* InSn4Te5 (R-3m, no. 166): r2SCAN+rVV10 crystallographic density D_x 6.54 g cm⁻³, formation energy ΔE_cp relative to the most competing phases 17 meV/atom, E_coh per atom 3.20 eV atom⁻¹, total density of states (TDOS) at E_F 0.31 per eV per atom